First-principles data

Q: What does LDA give for hexagonal TiPdGe (titanium palladium germanide) (space group P-6m2) (remark: doubtful)?
A: The mean Fermi speed is 2.925 10⁵ m/s.